Pca2_1 ZrO₂ (011) slab in vacuum (8 cation layers), polar axis c, in-plane lattice relaxed, with areas as cut, with 1 × (OH⁻ added on the positive face and H⁺ added on the negative face) per 38 Å² cell by r²SCAN+rVV10 (remark: the same calculation in HSE06 missed its lab check; sensitive to the arrangement of H; the k-mesh can miss a band edge) → ionisation potential from the bulk valence band maximum at the positively polarised face 7.15 eV, bulk-referenced ionization potential of the negatively polarized surface 6.30 eV
α-aluminum oxide, carbon–zirconium complex (C_O–Zr_Al), charge -1, C1 symmetry, local vibrational mode: the 2nd highest of 2 by r2SCAN (remark: may lie within the host's longitudinal optical band) → fractional contribution of the defect's carbon atom to the kinetic energy of the mode 0.63, modal KE fraction (Al neighbour, 1.89 Å from defect C) 0.07, inclination to the c axis of the motion of the carbon atom in the defect 78 deg